Compound & Case & Functional & Remark & Deformation energy of the surface [eV] & Deformation energy of the adsorbate [eV] & Interaction energy of the deformed adsorbate and surface [eV] & Nonlocal dispersion term of the adsorption energy [eV] & Zero-point energy change on adsorption [eV] & Highest harmonic wavenumber of the adsorbate [cm-1] \\
\hline
TiCl$_{4}$ on the bare (110) surface of rutile GeO$_{2}$ & molecular adsorption, coverage 0.93 nm⁻² & r2SCAN+rVV10 & partly dissociated, with a bond stretched by over 18%; at best metastable, as a reacted form is lower in r2SCAN+rVV10 & 2.46 & 4.12 & -8.04 & -0.65 & 0.04 & 455 \\